{"compound": "amorphous HfO₂ with 6.7 OH/nm²", "system": "reaction O-H* + GaCl3 → O-GaCl2* + HCl at a full inhibitor layer of aniline (bound by aniline + OH* → C6H6N* + H2O; 4.2 per nm²), supercell area 1.19 nm², p_gas = 10 Pa", "method": "transition-state theory on rev-vdW-DF2//r2SCAN+rVV10", "remark": "not checked against measurements; one patch of a glass that a learned potential made; with estimated vibrations", "log10 of the net rate per site in s⁻¹ at 150 °C, ignoring competing reactions": -9.9, "log10 of the net rate per site in s⁻¹ at 250 °C, ignoring competing reactions": -8.2, "log10 of the net rate per site in s⁻¹ at 350 °C, ignoring competing reactions": -7.0}
{"compound": "Cu (111), bare", "system": "reaction Ru(PhEt)(Et-chd) → Ru(Et-chd)* + PhEt* (Ru(PhEt)(Et-chd) = (1-ethyl-1,4-cyclohexadiene)(ethylbenzene)ruthenium) at a full inhibitor layer of acetylacetone (enol) (bound by Hacac → C5H7O2* + ½ H2; 2.7 per nm²), less one molecule per cell,, supercell area 1.48 nm², p_gas = 10 Pa", "method": "transition-state theory on r2SCAN+rVV10", "remark": "not checked against measurements; a by-product's leaving isn't counted; from a constrained structure, not a true saddle; the inhibitors move aside, over an unknown barrier; the product can fall back, so it assumes a further step that takes 1 s; with estimated vibrations", "log10 of the net rate per site in s⁻¹ at 150 °C, ignoring competing reactions": -2.1, "log10 of the net rate per site in s⁻¹ at 250 °C, ignoring competing reactions": -4.1, "log10 of the net rate per site in s⁻¹ at 350 °C, ignoring competing reactions": -5.4}